First-principles data

Task: estimate the LDA result for the rhombohedral hafnium zirconium niobium nitride Hf₂ZrNbN₄(112̄0) surface (R3̄m) (7.9 Å thick film) (remark: doubtful: it includes the strain energy of another functional's geometry).
Answer: surface formation energy 3.23 J/m2

Task: estimate the r²SCAN result for the trigonal intermetallic Sr₂CaAg₃(101̄0) surface (P3̄m1) (9.3 Å thick film).
Answer: surface formation energy 0.63 J/m2

Q: What does PBEsol give for the rhombohedral intermetallic BaMgAuZn(112̄0) surface (R3m) (4.7 Å thick film)?
A: The surface formation energy is 0.69 J/m2.

Q: What does vdW-DF-cx give for La substituting for Ba in BaCd2 (Imma) (1 in 8) (remark: doubtful: it includes the strain energy of another functional's geometry)?
A: The substitution energy E_sub is 0.15 eV.

Task: estimate the PBEsol result for the tetragonal intermetallic La₂AgCu(110) surface (P4/mmm) (5.2 Å thick film).
Answer: near-Fermi-level density of states (DOS, window half-width ≈ 0.2 eV) 1.577 states/eV per atom

Task: estimate the B3PW91 result for cubic SiC₂N₄ (Pn3̄m).
Answer: onset of the high-absorption region (α ≥ 10/μm) 6.112 eV, optical reflectivity at a wavelength of 589 nm 5.369 %, refractive index n (λ = 589 nm) 1.603, absorption index k at 589 nm 0.000, refractive index n (λ = 193 nm) 2.721 and absorption index k at 193 nm 0.657

Task: estimate the PBEsol result for a neutral In-site vacancy in monoclinic indium aluminum antimonide InAl₅Sb₆ (Pm) (simulation box of 48 atoms) (remark: doubtful).
Answer: M_tot per cell 0.208 Bohr magnetons and largest atomic spin magnetic moment 0.040 Bohr magnetons

Q: What does PBEsol give for Sr2Au3AgGa4 (C222)?
A: The near-Fermi-level density of states (DOS, window half-width ≈ 0.4 eV) is 0.450 states/eV per atom.

Q: What does HISS give for the tetragonal intermetallic IrNi₃(110) surface (P4/mmm) (9.2 Å thick film)?
A: The calculated bandgap energy is 0.00 eV.

Q: What does PBEsol+DMFT give for Co4B6O13 (I-43m) (remark: not the ground state)?
A: The maximum dynamically screened moment of a d shell in the paramagnetic state is 2.865 Bohr magnetons and the highest instantaneous on-site magnetic moment of the d electrons is 2.888 Bohr magnetons.

Task: estimate the PBEsol result for Hg substituting for Ga in LiGaI4 (I-4) (1 in 5).
Answer: M_tot per cell 0.929 Bohr magnetons and largest atomic spin magnetic moment 0.101 Bohr magnetons

Q: What does MACE-MPA-0 (machine-learned potential) give for a neutral O-site vacancy (site 2 of 3) in monoclinic cadmium zinc oxide CdZn₂O₃ (Cc) (36-site supercell, all Δμ = 0 relative to the elemental phases)?
A: The defect formation enthalpy ΔHf is 3.74 eV.

Task: estimate the HISS result for the (001) surface of NaInSi2O6 (C2/c) (10.3 Å film).
Answer: calculated minimum direct band gap 3.889 eV

Task: estimate the HSE06 result for monoclinic yttrium scandium indium nitride Y₂Sc₄InN₇ (C2/m).
Answer: calculated largest eigenvalue gap in the neighborhood of the Fermi level 1.527 eV and calculated highest occupied to lowest unoccupied eigenvalue gap 1.527 eV

Q: What does LDA give for a neutral Sb-on-In antisite (site 3 of 3) in orthorhombic In₃Al₂AsSb₄ (Imm2) (simulation box of 30 atoms)?
A: The calculated highest occupied to lowest unoccupied eigenvalue gap is 0.000 eV.

Task: estimate the r2SCAN+SOC result for the tetragonal rubidium gold sulfide RbAuS₂(101) surface (P4/mbm) (14.5 Å thick film).
Answer: ionization potential 4.50 eV

Task: estimate the HSE06 result for Bi substituting for S (site 3 of 4) in RbNbS3 (Cm) (1 in 18).
Answer: calculated highest occupied to lowest unoccupied eigenvalue gap 0.982 eV, M_tot per cell 1 Bohr magnetons and largest atomic spin magnetic moment 0.377 Bohr magnetons

Task: estimate the rSCAN result for the (11-20) surface of YGaN2 (P3m1) (3.5 Å film).
Answer: ionization potential 3.84 eV

Q: What does vdW-DF give for L12 TiIr₃?
A: The near-Fermi-level density of states (DOS, window half-width ≈ 0.4 eV) is 0.742 states/eV per atom.

Q: What does PBEsol give for substitutional Ni on the Fe site in cubic intermetallic FeZn₆ (Fm3̄m) (1 in every 4 substituted)?
A: The cell length a is 7.339 Å, the mean dopant–neighbour distance over the 12 closest atoms is 2.606 Å and the relative variation of the volume per atom is 0.289 %.

Q: What does r²SCAN give for orthorhombic intermetallic ZrPt₄HgAu₃ (Fmm2)?
A: The calculated bandgap energy is 0.00 eV.

Task: estimate the PBEsol result for substitutional Au on the Al site in tetragonal Pt₃Al (P4/mbm) (1 in every 8 substituted).
Answer: substitution energy E_sub 3.56 eV

Task: estimate the HSE06 result for a neutral Y-on-Ir antisite in rhombohedral intermetallic Y₄RuIr₂ (R3̄m) (28-site supercell, all Δμ = 0 relative to the elemental phases) (remark: doubtful: it includes the strain energy of another functional's geometry).
Answer: defect formation enthalpy ΔHf 4.24 eV

Q: What does r²SCAN give for substitutional Ti on the Ir site in monoclinic copper iridium sulfide CuIrS₂ (P2₁/m) (1 in every 8 substituted)?
A: The cell length a is 6.126 Å, the unit cell dimension b is 3.587 Å, the cell length c is 7.018 Å, the mean dopant–neighbour distance over the 6 closest atoms is 2.510 Å and the relative variation of the volume per atom is -0.225 %.